First-principles data

[r²SCAN] YHf3N4 [P63/mmc]: net moment = 0.00 μB/atom
[HSEsol] TlBrCl [Fmm2]: net moment = 0.00 μB/atom